When the S adatom on the (111) surface of Pt (space group Fm-3m) (unreconstructed vicinal (557), A-type steps, 13.6 Å terraces, one S per 8.3 Å of step, S in an hcp site at the step, bound to 2 terrace and 1 step-foot Pt atoms) is calculated with PBEsol (remark: not checked against measurements; on a coarse k-mesh; may be a saddle), the energy relative to the most stable step site is 0.49 eV.
We ran PBEsol on adsorbed atomic S on the (111) surface of Cu (space group Fm-3m) (unreconstructed, with the B step (close-packed, with a triangular microfacet), on the vicinal (332) surface with terraces 11.7 Å wide, one S per 7.6 Å of step, with S at the step, bonded to 1 Cu of the step's edge, 1 Cu of the terrace and 2 Cu of the step's foot) (remark: not checked against measurements; on a coarse k-mesh; may be a saddle) and found that its energy relative to the most stable step site is 0.42 eV.
We ran PBEsol on the O adatom on the (0001) surface of Ru (space group P63/mmc) (O coordinated to 1 edge Ru and 2 terrace Ru in an fcc site at the A step (close-packed, square microfacet) of the unreconstructed stepped (01-19) surface, 10.5 Å mean terrace width, A/B steps alternating, 1 O every 8.1 Å along the step) (remark: not checked against measurements; on a coarse k-mesh; may be a saddle) and found that its energy relative to the most stable step site is 0.53 eV.
When the Cl adatom on the (111) surface of Ag (space group Fm-3m) (unreconstructed vicinal (557), A-type steps, 14.1 Å terraces, one Cl per 8.6 Å of step, Cl in an hcp site at the step, bound to 2 terrace and 1 step-foot Ag atoms) is calculated with PBEsol (remark: not checked against measurements; on a coarse k-mesh; may be a saddle), the energy relative to the most stable step site is 0.26 eV.
When the O adatom on the (111) surface of Rh (space group Fm-3m) (unreconstructed, with the B step (close-packed, with a triangular microfacet), on the vicinal (332) surface with terraces 12.3 Å wide, one O per 8.0 Å of step, with O at the step, in an hcp hollow, bonded to 2 Rh of the terrace and 1 Rh of the step's edge) is calculated with PBEsol (remark: not checked against measurements; on a coarse k-mesh; may be a saddle), the energy relative to the most stable step site is 0.31 eV.
When the N adatom on the (110) surface of Mo (space group Im-3m) (N adsorbed at the step and coordinated to 1 Mo in the edge row and 2 Mo in the terrace, on unreconstructed stepped (5 4 -1) with 11.5 Å terraces and steps parallel to [1-11], one N every 8.1 Å along the step) is calculated with PBEsol (remark: not checked against measurements; on a coarse k-mesh; may be a saddle), the energy relative to the most stable step site is 0.16 eV.